hexagonal La-Ru compound LaRu (#194), neutral C interstitial (C_i), 32-atom cell
functional: HSE03
remark: doubtful
N(E) within ~0.4 eV of E_F: 0.463 states/eV per atom

hexagonal V5P3N (#193), neutral vacant vanadium site (Va_V) (8-fold site), 36-atom cell
functional: r2SCAN+rVV10
N(E) within ~0.4 eV of E_F: 0.747 states/eV per atom

Sr10Si10O (C2/m), Ba substituting for Sr (14-fold site), 1 in 20
functional: DFT (PBEsol)
N(E) within ~0.4 eV of E_F: 0.327 states/eV per atom

trigonal IrAl6Si2 (iridium aluminum silicide) (#157), Ag dopant on an Ir site (Ag_Ir), 1 in 6
functional: DFT (PBEsol)
remark: doubtful
N(E) within ~0.4 eV of E_F: 0.281 states/eV per atom

HfPtCuIn (F-43m), neutral Hf vacancy, 32-atom cell
functional: hybrid DFT (HSE06)
N(E) within ~0.4 eV of E_F: 0.314 states/eV per atom

tetragonal Ag2CuSnSe4 (silver copper tin selenide) (#82)
functional: DFT (LDA)
N(E) within ~0.4 eV of E_F: 0.535 states/eV per atom

monoclinic CuSn2Sb3 (copper tin antimonide) (#9), Pb dopant on a Sn site (Pb_Sn) (site 2 of 2), 1 in 12
functional: BEEF-vdW
N(E) within ~0.4 eV of E_F: 0.181 states/eV per atom

Zr2MoAu (P4/mmm), neutral Mo vacancy, 32-atom cell
functional: r2SCAN+SOC
N(E) within ~0.4 eV of E_F: 0.762 states/eV per atom

monoclinic Ta-Ru-Pt compound Ta5Ru6Pt (#12)
functional: LAK
N(E) within ~0.4 eV of E_F: 0.485 states/eV per atom

trigonal SrMgCu2Si2 (strontium magnesium copper silicide) (#164), neutral antisite Cu on the Si sublattice (Cu_Si), 24-atom cell
functional: DFT (r2SCAN)
N(E) within ~0.4 eV of E_F: 0.383 states/eV per atom

CaIn2SnTe4 (P2/m)
functional: DFT (r2SCAN)
N(E) within ~0.4 eV of E_F: 0.423 states/eV per atom

Zr3AlN (Cmcm), Hf substituting for Zr (14-fold site), 1 in 18
functional: optB88-vdW
N(E) within ~0.4 eV of E_F: 0.624 states/eV per atom

trigonal TiSnPt2Se8 (titanium tin platinum selenide) (#156), neutral vacant Se site (Va_Se) (site 1 of 8), 36-atom cell
functional: r2SCAN+D3(BJ)
N(E) within ~0.4 eV of E_F: 0.280 states/eV per atom

rhombohedral Pt3GaO8 (platinum gallium oxide) (#166), Ge dopant on a Ga site (Ge_Ga), 1 in 4
functional: DFT (LDA)
N(E) within ~0.4 eV of E_F: 0.550 states/eV per atom

tetragonal Ca-Cu-Zn-Al compound Ca2Cu4Zn3Al (#115)
functional: vdW-DF-cx
N(E) within ~0.4 eV of E_F: 0.449 states/eV per atom

orthorhombic Ca-Ga-Al compound CaGa2Al (#62)
functional: WC
N(E) within ~0.4 eV of E_F: 0.299 states/eV per atom

rhombohedral Sr3Cr2O8 (strontium chromium oxide) (#166), neutral N interstitial (N_i), 26-atom cell
functional: DFT (r2SCAN)
N(E) within ~0.4 eV of E_F: 0.368 states/eV per atom
degree of spin polarisation around E_F: 99.99 %
total spin magnetic moment of the cell: 1 μB

orthorhombic La-Fe-Al compound LaFeAl4 (#51), Cd dopant on an Al site (Cd_Al) (next to 6 Al, 2 Fe and 4 La), 1 in 16
functional: optPBE-vdW
N(E) within ~0.4 eV of E_F: 0.639 states/eV per atom

cubic MnRuIrGe (manganese ruthenium iridium germanide) (#216)
functional: DFT (PBEsol)
N(E) within ~0.4 eV of E_F: 0.534 states/eV per atom
degree of spin polarisation around E_F: 89.44 %
maximum local spin moment: 3.366 μB

tetragonal Fe5Sb4 (iron antimonide) (#87)
functional: DFT (r2SCAN)
N(E) within ~0.4 eV of E_F: 0.605 states/eV per atom
degree of spin polarisation around E_F: -26.08 %
maximum local spin moment: 2.666 μB

BaAu2InBi (I-4m2), Cd substituting for In, 1 in 5
functional: DFT (r2SCAN)
N(E) within ~0.4 eV of E_F: 0.447 states/eV per atom

orthorhombic Cu2GeSe3, Sb dopant on a Se site (Sb_Se) (next to 3 Cu and 1 Ge), 1 in 15
functional: DFT (r2SCAN)
N(E) within ~0.4 eV of E_F: 0.237 states/eV per atom

tetragonal Y2Rh3GaGe4 (yttrium rhodium gallium germanide) (#115)
functional: hybrid DFT (HSE06)
N(E) within ~0.4 eV of E_F: 0.356 states/eV per atom

tetragonal Nb-Ni-Cu-Al compound NbNiCuAl (#119)
functional: hybrid DFT (HSE06)
N(E) within ~0.4 eV of E_F: 0.378 states/eV per atom